Simulation summary

Compound; Space group; Theory; Remark; Energy of mixing from Sb and Ge in the R-3m structure [meV/atom]
Ge7Sb; R3m; RPA@r2SCAN; doubtful: the cell and its end members may not have kept one structure; 47.88
Ge5Sb3; Pm-3m; DFT-HSE06; doubtful: the cell and its end members may not have kept one structure; 86.58